Computed values

tetragonal MoNi3Pt12 [#123] by r²SCAN → states at the Fermi level 1.04 per eV per atom
Zr2VAgN [P4/mmm] by r²SCAN → states at the Fermi level 0.54 per eV per atom
tetragonal MoPt6Ag [#123] by r²SCAN → states at the Fermi level 0.78 per eV per atom
rhombohedral Zr6RhIn [#148] by r²SCAN → states at the Fermi level 1.06 per eV per atom
CuMgZn2S4 [I-42m] by r²SCAN → states at the Fermi level 0.64 per eV per atom
tetragonal Sr2Au3Ga4Si [#115] by r²SCAN → states at the Fermi level 0.40 per eV per atom
V3Cu2 [I4/mmm] by r²SCAN → states at the Fermi level 0.62 per eV per atom
orthorhombic La3GeSi [#59] by r²SCAN → states at the Fermi level 0.70 per eV per atom
V4Cr2Ga3N3 [C2/c] by r²SCAN → states at the Fermi level 0.59 per eV per atom
cubic U3Rh3Sb4 [#220] by r²SCAN → states at the Fermi level 1.02 per eV per atom
tetragonal La2Ag4ZnGa3 [#115] by r²SCAN → states at the Fermi level 0.64 per eV per atom
SrNi2In5 [Immm] by r²SCAN → states at the Fermi level 0.29 per eV per atom
orthorhombic CuMnAsS4 [#74] by r²SCAN → states at the Fermi level 0.35 per eV per atom
tetragonal RhPt9Zn2 [#123] by r²SCAN → states at the Fermi level 0.85 per eV per atom
monoclinic ScRh3P2 [#12] by r²SCAN → states at the Fermi level 0.28 per eV per atom
orthorhombic SrCrN3 [#63] by r²SCAN → states at the Fermi level 0.082 per eV per atom